First-principles data

With HSE, we obtain for the (N_C–H_i) defect complex in 4H-SiC (4H polytype, charge +1, spin 1/2, on the quasi-cubic site of C, about Cs symmetry, nucleus: N with 4 Si at 1.89 to 1.92 Å, part of the defect, 2.3 Å from the atom with the most spin) (remark: this charge is never the stable one) a principal component of A(¹⁴N) with the smallest absolute value of 6.18 MHz, a ¹⁴N A-tensor eigenvalue of intermediate magnitude of 6.20 MHz, an A(¹⁴N) principal value (largest in magnitude) of 9.96 MHz and a part of the ¹⁴N hyperfine constant a_iso due to core-electron spin polarization of -0.84 MHz. With HSE, we obtain for a Si_N center in AlN (charge +2, spin 3/2, about C3v symmetry, nucleus: N with 4 Al at 1.84 to 1.91 Å, 3.17 Å from the atom with the most spin, mean of 6 alike) a principal component of A(¹⁴N) with the smallest absolute value of 1.94 MHz, a ¹⁴N A-tensor eigenvalue of intermediate magnitude of 1.96 MHz, an A(¹⁴N) principal value (largest in magnitude) of 5.66 MHz and a part of the ¹⁴N hyperfine constant a_iso due to core-electron spin polarization of -1.10 MHz. With HSE, we obtain for Mg on Si's site next to a vacancy of N in beta-Si3N4 in P63/m (charge -2, spin 1/2, on the N site with 3 Si at a mean 1.73 Å, about Cs symmetry, nucleus: N with 3 Si at 1.72 to 1.78 Å, 1.78 Å from the atom with the most spin, mean of 2 alike) a principal component of A(¹⁴N) with the smallest absolute value of 16.8 MHz, a ¹⁴N A-tensor eigenvalue of intermediate magnitude of 17.0 MHz, an A(¹⁴N) principal value (largest in magnitude) of 23.1 MHz and a part of the ¹⁴N hyperfine constant a_iso due to core-electron spin polarization of -1.60 MHz. With HSE, we obtain for a N_O center in tetragonal rutile SnO2 (charge +2, spin 1/2, about C1 symmetry, nucleus: N with 1 O at 1.40 Å and 2 Sn at 2.06 to 2.25 Å, part of the defect and with the most spin) (remark: this charge is never the stable one) a principal component of A(¹⁴N) with the smallest absolute value of 0.73 MHz, a ¹⁴N A-tensor eigenvalue of intermediate magnitude of 4.34 MHz, an A(¹⁴N) principal value (largest in magnitude) of 126 MHz and a part of the ¹⁴N hyperfine constant a_iso due to core-electron spin polarization of -42.3 MHz.